First-principles data

r2SCAN+rVV10 run on ferroelectric Pca2_1 HfO₂(001) film sandwiched between Pt(110) electrodes under short-circuit conditions, 8 cation planes thick, fcc Pt strained to fit the film, abrupt single-domain model, polarization counted from cubic fluorite, polarized from bottom to top, with one O moved from the film's outermost layer into the electrode at the top interface, one per 79 Å², neutral cell (remark: not checked against measurements; the electrode is strained by up to 6.2%; an electrode reconstructed; the defect may be spread over several sites) finished: distance from the emptied site to the nearest Pt (after relaxation) = 1.80 Å, distance from the emptied site to the nearest O (after relaxation) = 2.43 Å, distance from the emptied site to the nearest Hf (after relaxation) = 2.02 Å, distance from the moved O to the nearest Pt (after relaxation) = 1.97 Å